Simulation summary

the reaction CH3C(CH3)OH* → CH3C(CH2)OH* + H* on Ru(0001); harmonic transition-state theory on r²SCAN+rVV10//rev-vdW-DF2 (remark: the same calculation in rev-vdW-DF2 missed its lab check on barriers); decadic logarithm of the forward rate coefficient in s⁻¹ at 200 °C: 8.9; decadic logarithm of the forward rate coefficient in s⁻¹ at 300 °C: 9.6; decadic logarithm of the forward rate coefficient in s⁻¹ at 400 °C: 10.2; log10 of the reverse rate constant in s⁻¹ at 300 °C, per site at unit coverages: 3.1